DFT results

Compound; Space group; Case; Theory; Result; experiment
HfMo2O8Zr; C222, #21; -; GGA-PBEsol; "volumetric mass density 6.109 g/cc; average nearest-neighbor distance 2.020 Å; a 5.542 Å; unit cell dimension b 10.44 Å; length of lattice vector c 5.542 Å; Mo-site bond length averaged over the 6 nearest neighbours 2.027 Å"; -
rock-salt OSr; -; -; DFT-LDA; "volumetric mass density 5.295 g/cc; average nearest-neighbor distance 2.533 Å; a 5.066 Å; Sr-site bond length averaged over the 6 nearest neighbours 2.533 Å"; density 5.1 g/cm³ (rock-salt), a = 5.16 Å (cubic)
HfZr2SnO8; P-4m2; -; GGA-PBE; "volumetric mass density 7.242 g/cc; average nearest-neighbor distance 2.063 Å; a 3.610 Å; length of lattice vector c 10.69 Å; Sn-site bond length averaged over the 4 nearest neighbours 2.070 Å"; -
Ba4HfO12Zr3; Im-3m, #229; -1% equibiaxial strain in (001); DFT-LDA; "volumetric mass density 7.028 g/cc; average nearest-neighbor distance 2.228 Å; shortest center-to-vertex distance in the O coordination polyhedron 2.044 Å; maximum distance from O to its first-shell neighbors 2.099 Å; εzz (z normal to the (001) plane) 0.515 %"; -
HfNbO8Ti2; P422, #89; -; GGA-PBEsol; "volumetric mass density 6.793 g/cc; average nearest-neighbor distance 1.924 Å; a 5.002 Å; length of lattice vector c 4.838 Å; Nb-site bond length averaged over the 8 nearest neighbours 2.138 Å"; -
O6Pb2SnTi; Fm-3m, #225; under uniaxial strain of +1% in the [110] direction; GGA-PBEsol; "volumetric mass density 8.780 g/cc; average nearest-neighbor distance 2.120 Å; shortest center-to-vertex distance in the O coordination polyhedron 1.945 Å; maximum distance from O to its first-shell neighbors 2.053 Å; average lateral strain -0.333 %"; -
wurtzite CGe; -; initialized in the wurtzite phase; r2SCAN meta-GGA; "volumetric mass density 5.904 g/cc; average nearest-neighbor distance 1.974 Å; a 3.220 Å; length of lattice vector c 5.301 Å; min. NN distance for Ge 1.974 Å"; -
O6Pb2SnZr; P4/mmm, #123; -; r2SCAN meta-GGA; "volumetric mass density 8.537 g/cc; average nearest-neighbor distance 2.216 Å; a 4.134 Å; length of lattice vector c 8.197 Å; Zr-site bond length averaged over the 6 nearest neighbours 2.072 Å"; -
Ga2InScSe6; R3, #146; -; GGA-PBEsol; "volumetric mass density 5.596 g/cc; average nearest-neighbor distance 2.573 Å; a 6.639 Å; length of lattice vector c 18.03 Å; Se-site bond length averaged over the 4 nearest neighbours 2.662 Å"; -
WMoS4; Pm; -; PBE+D3(BJ); "volumetric mass density 6.409 g/cc; average nearest-neighbor distance 2.409 Å; a 5.685 Å; unit cell dimension b 3.186 Å; length of lattice vector c 11.74 Å; lattice angle β of the conventional cell 96.25 °"; -
spinel N4Zr3; -; -; DFT-LDA; "volumetric mass density 6.022 g/cc; average nearest-neighbor distance 2.102 Å; a 8.993 Å; average distance from the Zr site to the atoms in its nearest-neighbour shell 2.152 Å"; N4Zr3 (phase not stated): density 5.9 g/cm³
Mg2O6SnTi; P4/mmm, #123; -; GGA-PBEsol; "volumetric mass density 4.358 g/cc; average nearest-neighbor distance 2.064 Å; a 3.905 Å; length of lattice vector c 7.774 Å; Mg-site bond length averaged over the 12 nearest neighbours 2.760 Å"; -
layered alpha-AlLiO2; -; -; GGA-PBEsol; "volumetric mass density 3.401 g/cc; average nearest-neighbor distance 1.962 Å; a 2.803 Å; length of lattice vector c 14.19 Å; Al-site bond length averaged over the 6 nearest neighbours 1.915 Å"; density 3.4 g/cm³ (α, theoretical density), a = 2.801, c = 14.214 Å (α, NaHF2 type)
ScTaInC; P-6m2; P-6m2 order with 0% unlike pairs; GGA-PBE; "volumetric mass density 8.570 g/cc; average nearest-neighbor distance 2.450 Å; a 3.260 Å; length of lattice vector c 29.70 Å"; -
BaCd4La; F-43m, #216; under uniaxial strain of +1.5% in the [001] direction; GGA-PBEsol; "volumetric mass density 7.478 g/cc; average nearest-neighbor distance 3.194 Å; shortest center-to-vertex distance in the La coordination polyhedron 3.561 Å; maximum distance from La to its first-shell neighbors 3.741 Å; average lateral strain -0.409 %"; -
F3Pd4S5; Imm2, #44; -; GGA-PBE; "volumetric mass density 4.450 g/cc; average nearest-neighbor distance 2.226 Å; a 7.079 Å; unit cell dimension b 7.453 Å; length of lattice vector c 9.094 Å; average distance from the Pd site to the atoms in its nearest-neighbour shell 2.257 Å"; -